Simulation summary

Q: What does HSE06-D3(BJ)//r2SCAN+rVV10 give for the reaction O-H* + MoO2Cl2 → O-MoO2Cl* + HCl at a full inhibitor layer of butylphosphonic acid (bound by BuPO3H2 + OH* → PC4H10O3* + H2O; 5.4 per nm²), less one molecule per cell, on amorphous Al$_2$O$_3$ film surface with an areal OH density of 7.2/nm² (1.11 nm² cell) (remark: not checked against measurements; a higher saddle may lie on the way; one patch of a glass that a learned potential made; the reference layer relaxed to a lower form; the slab has a lower form)?
A: The transition-state energy (relative to the separated reactants) is -0.29 eV and the activation barrier (from the adsorbed state) is 0.94 eV.